Calculated properties

Q: What does phonons at Γ and the response to a field (r2SCAN+rVV10) give for Al4Sb3As in P-43m?
A: The zero-frequency dielectric constant ε(0) given to AMSET is 11.3 and the effective polar optical phonon energy ħω_po is 43 meV.